crystal & symmetry & method & result \\
\hline
GaO$_4$V & R$\bar{3}$, #148 & r2SCAN+rVV10 & density 4.14 g/cm³; cohesive energy 5.46 eV/atom \\
Ga$_6$Pt$_3$Sc & P6$_3$/mcm, #193 & r²SCAN & density 10.65 g/cm³; energy above competing phases 176 meV/atom; cohesive energy 4.39 eV/atom; states at Fermi level 0.45 per eV per atom \\
BCsS$_4$Si & I$\bar{4}$, #82 & r²SCAN & density 2.69 g/cm³; energy above competing phases -4 meV/atom; cohesive energy 4.30 eV/atom \\
As$_2$Ca$_2$Zn & Pm, #6 & r2SCAN+rVV10 & density 4.29 g/cm³; energy above competing phases 24 meV/atom; cohesive energy 3.59 eV/atom \\
CoRh2O4 & P21/m & r2SCAN+U & density 7.52 g/cm³; energy above competing phases 176 meV/atom \\
As$_2$Cd$_2$Mg & Ibca, #73 & r²SCAN & density 5.29 g/cm³; energy above competing phases 16 meV/atom; cohesive energy 2.29 eV/atom \\
Cu$_2$FeO$_4$Rh & P2/m, #10 & r2SCAN+U & density 6.31 g/cm³; energy above competing phases 1 meV/atom \\
BiCa$_2$MnSe$_4$ & P4/mmm, #123 & r2SCAN+rVV10 & density 5.40 g/cm³; energy above competing phases 154 meV/atom; cohesive energy 3.99 eV/atom; states at Fermi level 0.26 per eV per atom \\
BiO$_4$Sc & P2/c, #13 & r2SCAN+rVV10 & density 7.04 g/cm³; energy above competing phases 18 meV/atom; cohesive energy 5.23 eV/atom \\
ordered HgSe$_{0.5}$S$_{0.5}$ & Pna2$_1$, #33 & r²SCAN & density 7.63 g/cm³; energy above competing phases 15 meV/atom; states at Fermi level 0.00 per eV per atom \\
BaMgO$_6$Te$_2$ & Pnma, #62 & r²SCAN & density 4.73 g/cm³; cohesive energy 4.51 eV/atom \\
CdIn$_{16}$Mn$_7$O$_{32}$ & C2, #5 & r2SCAN+U & density 6.40 g/cm³; energy above competing phases 42 meV/atom \\
Fe$_7$O$_{12}$Ta & Cc, #9 & r²SCAN & density 6.10 g/cm³; energy above competing phases 42 meV/atom; cohesive energy 5.59 eV/atom \\
SScTe & Immm, #71 & r²SCAN & density 4.80 g/cm³; energy above competing phases 171 meV/atom; cohesive energy 4.52 eV/atom; states at Fermi level 0.14 per eV per atom \\
CdMg$_2$Sb$_6$Sr$_3$Zn$_3$ & P31m, #157 & r²SCAN & density 5.18 g/cm³; energy above competing phases 13 meV/atom; cohesive energy 2.68 eV/atom \\
Cs4PbGe3 & P-43n & r²SCAN & density 4.60 g/cm³; energy above competing phases 7 meV/atom; cohesive energy 2.48 eV/atom \\